Computed values

Compound	Symmetry	System	Method	Result
trigonal diyttrium carbide	P-3m1, #164	-	DFT (r2SCAN)	DOS near E_F (about ±0.2 eV) 0.861 states/eV per atom; ⟨v_F⟩ 2.251 10⁵ m/s; energy per atom referenced to the R-3m structure 30.38 meV atom⁻¹
trigonal ordered ZrS1.5Te0.5	P3m1, #156	(0001)-plane biaxial strain: +0.5%	DFT (LDA)	DOS near E_F (about ±0.2 eV) 0.249 states/eV per atom